## atomic F adsorbed on hydroxylated monoclinic HfO2(-111), with 2.3 terminal OH and 2.3 bridging OH per nm², adsorbate density 0.76 nm^-2
rev-vdW-DF2//r2SCAN+rVV10 results
remark: not checked against measurements
adsorption energy, negative when adsorption is favourable: -3.04 eV
adsorption energy with respect to 1/2 F2(g): -1.86 eV

## gaseous RhCp(C4H6), name: (butadiene)(cyclopentadienyl)rhodium
binary-encounter-Bethe (BEB) theory on Hartree-Fock orbitals with an ωB97M-V threshold results
remark: not checked against measurements; Hartree-Fock's electronic state may differ from DFT's
ionization rate constant Kiz for Maxwellian electrons at Te = 2 eV: 1.3e-15 m³/s
ionization rate constant Kiz for Maxwellian electrons at Te = 3 eV: 7.5e-15 m³/s
ionization rate constant Kiz for Maxwellian electrons at Te = 5 eV: 4e-14 m³/s
ionization rate constant Kiz for Maxwellian electrons at Te = 10 eV: 1.9e-13 m³/s